{"compound": "rhombohedral (Se6)(Te3Se3)", "space_group": "R3, No. 146", "system": "(12-32)-oriented surface", "method": "r2SCAN+rVV10", "surface energy [J/m²]": 0.2}
{"compound": "orthorhombic LaInSe2(211)", "space_group": "Amm2, No. 38", "method": "r2SCAN+rVV10", "surface energy [J/m²]": 0.7}
{"compound": "Ca2Si", "space_group": "P63/mmc", "system": "(10-13) surface", "method": "r2SCAN+rVV10", "remark": "perhaps lowered by a distortion", "surface energy [J/m²]": 0.5}
{"compound": "monoclinic Si7As5(201)", "space_group": "P2/m, No. 10", "method": "r2SCAN", "surface energy [J/m²]": 0.4}
{"compound": "tetragonal CaIn4Pb5(115)", "space_group": "P4/mmm, No. 123", "method": "r2SCAN", "surface energy [J/m²]": 0.4}
{"compound": "cubic MgCo(331)", "space_group": "Fd-3m, No. 227", "method": "r2SCAN", "surface energy [J/m²]": 1.4}
{"compound": "monoclinic ordered CsBr0.5Cl2.5(10-1)", "space_group": "P21/m, No. 11", "method": "r2SCAN+rVV10", "surface energy [J/m²]": 0.2}
{"compound": "orthorhombic Zn7(CN2)6(OH)F(110)", "space_group": "Imm2, No. 44", "method": "r2SCAN+rVV10", "remark": "may be polar", "surface energy [J/m²]": 0.9}
{"compound": "tetragonal HgAl2SiSb4(211)", "space_group": "I-42m, No. 121", "method": "r2SCAN", "remark": "may be polar", "surface energy [J/m²]": 0.7}
{"compound": "tetragonal Li13Cr3Mn2Si10HF10(001)", "space_group": "P4mm, No. 99", "method": "r2SCAN", "remark": "perhaps lowered by a distortion", "surface energy [J/m²]": 1.2}
{"compound": "hexagonal Dy6Ga3Sn7(10-11)", "space_group": "P-6, No. 174", "method": "r2SCAN", "surface energy [J/m²]": 0.9}
{"compound": "cubic Rb4Zn9Sb14(210)", "space_group": "P23, No. 195", "method": "r2SCAN", "surface energy [J/m²]": 0.3}
{"compound": "hexagonal ordered K0.5Na0.5O(10-12)", "space_group": "P63/mmc, No. 194", "method": "r2SCAN", "surface energy [J/m²]": 0.7}
{"compound": "rhombohedral Y2Cu3Zn8Ga6(10-11)", "space_group": "R-3m, No. 166", "method": "PBEsol", "surface energy [J/m²]": 1.0}
{"compound": "YOF", "space_group": "P2/c", "system": "(110) surface", "method": "r2SCAN", "surface energy [J/m²]": 1.0}
{"compound": "hexagonal SrPtAg4(10-10)", "space_group": "P-6m2, No. 187", "method": "PBEsol", "surface energy [J/m²]": 1.0}
{"compound": "LuCu6Ta7O22", "space_group": "C2", "system": "(11-1) surface", "method": "r2SCAN+U", "remark": "perhaps lowered by a distortion", "surface energy [J/m²]": 1.2}
{"compound": "orthorhombic ScSbTe3(001)", "space_group": "Pnma, No. 62", "method": "r2SCAN+rVV10", "surface energy [J/m²]": 0.2}
{"compound": "orthorhombic GeS(001)", "space_group": "Pnma, No. 62", "method": "r2SCAN+D4", "surface energy [J/m²]": 0.3}
{"compound": "Ba4PdSb2", "space_group": "I-42d", "system": "(001) surface", "method": "r2SCAN+rVV10", "surface energy [J/m²]": 0.6}
{"compound": "orthorhombic Pt10Zn7Ga3(105)", "space_group": "Pmm2, No. 25", "method": "r2SCAN", "surface energy [J/m²]": 1.2}
{"compound": "rhombohedral CaScTa2O3N3(01-15)", "space_group": "R3, No. 146", "method": "r2SCAN", "remark": "may be polar", "surface energy [J/m²]": 1.9}
{"compound": "monoclinic Zr10Ir9AuGe2Sb8(35-1)", "space_group": "Cm, No. 8", "method": "r2SCAN+rVV10", "remark": "may be polar", "surface energy [J/m²]": 2.0}
{"compound": "orthorhombic Cs2TlSb3As4(110)", "space_group": "P212121, No. 19", "method": "r2SCAN+rVV10", "surface energy [J/m²]": 0.2}